formula, system, functional, remark, result
the reaction Mo(PF3)6* → Mo(PF3)5* + PF3* on Mo(110) precovered with 4.6 N per nm², 1.75 nm² cell, harmonic transition-state theory on RPBE//rev-vdW-DF2, "the layer rearranges into a higher form than its reference, and a lower one may exist; the search may have missed a lower arrangement of the layer; only an estimate, as no saddle converged; the reactant is unbound in this method, so this means little", log10 of the forward rate constant in s⁻¹ (200 °C) -17.4; log10 of the forward rate constant in s⁻¹ (300 °C) -12.1; log10 of the forward rate constant in s⁻¹ (400 °C) -8.4
dissociation of Mo(NH)I* into MoI* and NH* on Mo/N-terminated β-Mo2N(001), -, harmonic transition-state theory on RPBE//rev-vdW-DF2, "the program warned about an electronic state; a lower path, on which other bonds change too, may exist", log10 of the forward rate constant in s⁻¹ (200 °C) -4.0; log10 of the forward rate constant in s⁻¹ (300 °C) -1.1; log10 of the forward rate constant in s⁻¹ (400 °C) 0.9
"Br loss from SiBr2N(CH3)2* to give SiBrN(CH3)2* and Br* on Si-terminated C49-TiSi2(021) (a axis shortest, b axis longest)", -, harmonic transition-state theory on rev-vdW-DF2, this method missed its lab check on barriers, "log10 of the forward rate constant in s⁻¹ (200 °C) 11.5; log10 of the forward rate constant in s⁻¹ (300 °C) 11.6; log10 of the forward rate constant in s⁻¹ (400 °C) 11.7; log10 of the backward rate constant in s⁻¹ (300 °C, per site at unit coverages) 5.2"
"CH3CH2OH(a) → CH3CHOH(a) + H(a) on Ru(0001) precovered with 1.3 2,3-dimethylbutadiene/nm²", "1.59 nm² cell, dmbd: 2,3-dimethylbutadiene", harmonic transition-state theory on r²SCAN+rVV10//rev-vdW-DF2, the same calculation in rev-vdW-DF2 missed its lab check on clean surfaces' barriers, "log10 of the forward rate constant in s⁻¹ (200 °C) 5.7; log10 of the forward rate constant in s⁻¹ (300 °C) 6.9; log10 of the forward rate constant in s⁻¹ (400 °C) 7.7; log10 of the backward rate constant in s⁻¹ (300 °C, per site at unit coverages) 4.5"